Calculated properties

ωB97M-V/C-PCM//B3LYP-D4 predicts that the aqueous oxidation of the Ge-Si bond of Ge(SiH3)(OH)2-SiH3 (a cluster model of SiGe) by peracetic acid with HF (3 further explicit waters, etchant at 1 mol/L, its parts already together, an alternative to the lowest path found, multistep oxidation) (remark: this method missed its lab check; ωB97M-V's barriers for Ge and SiGe are far above those from measured etch rates) has a Gibbs free energy barrier at 25 °C (largest rise from the reactants or any preceding minimum) of 83.6 kJ/mol.
harmonic transition-state theory on RPBE//rev-vdW-DF2 predicts that the Ir(CH₂CHCH₂) + O → Ir(CH₂CCH₂) + OH reaction with all species adsorbed on Ir(211) has a log10 of the forward reaction rate per site in s⁻¹ at unit coverages and 200 °C of -7.2, a log10 of the forward reaction rate per site in s⁻¹ at unit coverages and 300 °C of -3.7, a log10 of the forward reaction rate per site in s⁻¹ at unit coverages and 400 °C of -1.2 and a log10(k_rev/s⁻¹) at 300 °C, per site at unit coverages of -1.6.
binary-encounter-Bethe (BEB) theory on Hartree-Fock orbitals with an ωB97M-V threshold predicts that gaseous AlMe2(OSiH3) (name: dimethyl(siloxo)aluminium) (remark: not checked against measurements) has a 70 eV total electron ionisation (EI) cross-section of 13.9 Å², a 100 eV total electron ionisation (EI) cross-section of 13.5 Å², a 200 eV total electron ionisation (EI) cross-section of 10.5 Å², a 500 eV total electron ionisation (EI) cross-section of 6.09 Å² and a 1000 eV total electron ionisation (EI) cross-section of 3.67 Å².
r2SCAN+rVV10//rev-vdW-DF2 gives adsorbed Al(C₂H₅)₃F on Al/Rh-terminated RhAl(110) (remark: the same calculation in rev-vdW-DF2 missed its lab check; a bond is so stretched that an adsorbate may be little more than its pieces) an E_form using solid Al and CH₄, HF and H₂ gases as references of 1.26 eV.
transition-state theory on HSE06-D3(BJ)//r2SCAN+rVV10 gives the reaction [C6H5S]* + HfCl4 → Cl* + [C6H5S]HfCl3 at a full inhibitor layer of benzenethiol (bound by PhSH + OH* → C6H5S* + H2O; 4.2 per nm²), less one molecule per cell, on a-HfO₂ with an OH site density of 6.7 sites/nm² (at a gas pressure of 10 Pa, in a 1.19 nm² simulation cell) (remark: not checked against measurements; from a constrained structure, not a true saddle; one patch of a glass that a learned potential made; the products lie above the transition state; with estimated vibrations) an Arrhenius parameter Ea for the rate constant from the adsorbed state at 250 °C of 0.80 eV, a log10 k_fwd (k_fwd in s⁻¹, adsorbed reactant) at 250 °C of 5.4 and a log10 of the reactive sticking probability at 250 °C of -0.9.
HSE06 predicts that Zr_Ga in beta-Ga₂O₃ (charge state +1, on the octahedral gallium site) has a d(Zr–O) for the 5th–6th nearest O atoms of 2.17 angstrom and a bond-stretching force constant k between Zr and its 5th through 6th closest O atoms of 3.6 eV/Å².
LDA predicts that the perovskite modification of BaZrO₃ ((001)-oriented film under 0% biaxial strain, space group C2/m, pseudocubic setting with a ≤ b) (remark: the same calculation in r2SCAN+rVV10 missed its lab check; its symmetry isn't settled; r2SCAN+rVV10 missed a lab check of how strain shifts anatase's soft mode) has a soft phonon frequency for polarization along a of 108 cm^-1, a frequency of the soft mode polarized along b of 109 cm^-1, an ω_soft (E ∥ c) of 122 cm^-1, a ratio of the soft-mode dielectric strength to the ionic permittivity along a of 0.52, a b-axis soft-mode contribution normalized to the b-axis ionic dielectric constant of 0.58 and a soft-mode dielectric strength normalised to the sum over all polar phonons (E ∥ c) of 0.40.
rev-vdW-DF2//r2SCAN+rVV10 gives the etch step *NbCl2 + *Cl → NbCl3(g) (the Nb is an adatom, and takes Cl from the terrace) on Nb(110) with 3.3 Cl per nm² on its terrace (1.23 nm² cell) (remark: not checked against measurements; the open-shell product is less sure) an overall activation energy with desorption included, taken as the largest climb from any state to a later one of 5.31 eV.
HSE06 gives PbAl₅Ba₅ (space group P6̄m2, hexagonal) (at the r2SCAN equilibrium geometry) a Sharvin conductance per unit area through the (0001) plane of 0.115 ×10¹⁵ S/m², a Sharvin conductance per unit area through the (101̄0) plane of 0.146 ×10¹⁵ S/m², a Sharvin conductance per unit area through the (112̄0) plane of 0.153 ×10¹⁵ S/m² and a Sharvin conductance per unit area through the (101̄1) plane of 0.156 ×10¹⁵ S/m².
r2SCAN+rVV10 gives SiH4 adsorbed on fluorinated rutile TiO2(110), with 5.2 terminal F and 5.2 bridging F per nm² (coverage 0.87 per nm², intact) (remark: the surface is metastable, as it has a lower form; at best metastable, as a reacted form is lower in r2SCAN+rVV10) a shortest nonbonded distance from Si of the adsorbed species to F of the substrate surface of 3.08 angstrom and a largest change in Si-H bond length on adsorption of 0.002 angstrom.
LAK on r2SCAN geometries gives an O atom (bonded to 1 In and 2 Ga; 2.68 Å from the defect) at an O vacancy holding one H (charge -1; as H on metal; the missing O was bonded to 2 In and 1 Zn; nearest metals In at 1.9 Å, In at 2.0 Å, In at 2.6 Å, Ga at 3.2 Å and Ga at 3.3 Å) in amorphous InGaZnO4 (cooled at 270 K/ps) (remark: such values missed their lab check; a learned potential made the glass; metals trap two of the electrons, and in HSE06 such forms are almost never as stable as charge +1; includes a lasting rearrangement of the glass) a ¹⁷O quadrupole coupling C_Q (eQV_zz/h) of 4.62 MHz.
PBEsol on r2SCAN+rVV10 geometries gives (001)-oriented polar orthorhombic Hf₀.₅Zr₀.₅O₂ (space group Pca2_1) between short-circuited (110)-oriented tungsten electrodes (8 cation planes thick, ordered alloy, bcc W strained to fit the film, abrupt single-domain model, polarization counted from cubic fluorite, with Y in place of all the outermost cations and 1/2 O removed for each outermost cation at its top interface) (remark: not checked against measurements; such voltages were far off in lab checks, mostly with the wrong sign) a built-in potential Vbi (n-type Schottky barrier at the top electrode minus that at the bottom, at D = 0) of 0.14 V.